Pnnm RuP$_{2}$(101) covered by P6$_{3}$/mmc Ru(10$\bar{1}$0) by r²SCAN+rVV10 → shortest distance across 2.19 Å, interface dipole 0.02 eV
P6$_{3}$/mmc K$_{3}$Sb(10$\bar{1}$0) covered by Pm$\bar{3}$m ScPd$_{3}$(110) by r²SCAN+rVV10 → shortest distance across 2.64 Å, interface dipole 2.81 eV
Pnma Sb$_{2}$Se$_{3}$(100) covered by Pm$\bar{3}$n Nb$_{3}$Te(100) by r²SCAN+rVV10 → shortest distance across 2.54 Å, interface dipole -0.68 eV
Cmcm ScGe(010) on F-43m BeTe(110) by r²SCAN+rVV10 → shortest distance across 2.62 Å, interface dipole -1.41 eV
I4$_{1}$/amd TiO$_{2}$(101) covered by Pnnm Pd$_{2}$B(101) by r²SCAN+rVV10 → shortest distance across 1.35 Å, interface dipole 0.04 eV
C2/m HgCdO$_{2}$(11$\bar{1}$) covered by Fm$\bar{3}$m HoS(100) by r²SCAN+rVV10 → shortest distance across 1.99 Å, interface dipole -1.86 eV
I4/mcm Ba$_{3}$SiO$_{5}$(110) covered by P$\bar{6}$m2 WC(11$\bar{2}$0) by r²SCAN+rVV10 → shortest distance across 1.88 Å, interface dipole 3.18 eV
Pa$\bar{3}$ PtP$_{2}$(100) covered by R32 Ni$_{3}$Se$_{2}$(10$\bar{1}$1) by r²SCAN+rVV10 → shortest distance across 2.17 Å, interface dipole -0.74 eV
Cmc2$_{1}$ Gd$_{3}$GaO$_{6}$(110) covered by I4/mmm NbPd$_{3}$(112) by r²SCAN+rVV10 → shortest distance across 1.85 Å, interface dipole 2.12 eV
F$\bar{4}$3m BP(110) covered by Fm$\bar{3}$m Cu(110) by r²SCAN+rVV10 → shortest distance across 2.09 Å, interface dipole -0.90 eV
R$\bar{3}$c Al$_{2}$O$_{3}$(0001) covered by P6$_{3}$mc CdS(0001)A by r²SCAN+rVV10 → shortest distance across 2.26 Å
I4/mmm Ca$_{4}$Bi$_{2}$O(001) covered by P6$_{3}$/mmc Co(10$\bar{1}$1) by r²SCAN+rVV10 → shortest distance across 2.77 Å, interface dipole 1.80 eV
Aea2 Si$_{2}$CN$_{4}$(100) covered by Fm$\bar{3}$m LaBi(100) by r²SCAN+rVV10 → shortest distance across 2.42 Å, interface dipole -1.10 eV
P4/nmm BiOF(001) covered by Fm$\bar{3}$m HfN(100) by r²SCAN+rVV10 → shortest distance across 2.05 Å, interface dipole -1.34 eV
C2/c Li3TaO4(001) on Fd-3m Si(100) by r²SCAN+rVV10 → shortest distance across 1.69 Å, interface dipole -2.04 eV
Pnma IrSi(010) on Pa-3 PtAs2(110) by r²SCAN+rVV10 → shortest distance across 2.29 Å, interface dipole 0.15 eV
Pnna GeAsSe(001) covered by Pnma NiSi(001) by r²SCAN+rVV10 → shortest distance across 2.38 Å, interface dipole -0.45 eV
P63/mmc Zr(0001) on F-43m GaP(110) by r²SCAN+rVV10 → shortest distance across 2.46 Å, interface dipole -0.26 eV
Fm-3m TiC(100) on P4/nmm LaOBr(001) by r²SCAN+rVV10 → shortest distance across 3.02 Å, interface dipole 0.61 eV
P$\bar{4}$m2 InGaP$_{2}$(100) [zincblende (110)] covered by Pm$\bar{3}$m YPt$_{3}$(110) by r²SCAN+rVV10 → shortest distance across 2.22 Å, interface dipole 0.72 eV
Fm-3m HfB12(110) on P-4m2 CdZnTe2(100) [zincblende (110)] by r²SCAN+rVV10 → shortest distance across 2.19 Å, interface dipole 0.50 eV
Fd-3m C(111) on I4/mmm PbF4(001) by r²SCAN+rVV10 → shortest distance across 1.37 Å
Pm$\bar{3}$m BaSnO$_{3}$(100) covered by R3m NiS(11$\bar{2}$0) by r²SCAN+rVV10 → shortest distance across 2.06 Å, interface dipole 0.51 eV
P$\bar{3}$m1 BaMg$_{2}$Bi$_{2}$(0001) covered by P6$_{3}$/mmc Ti$_{2}$AlC(0001) by r²SCAN+rVV10 → shortest distance across 2.91 Å, interface dipole 1.64 eV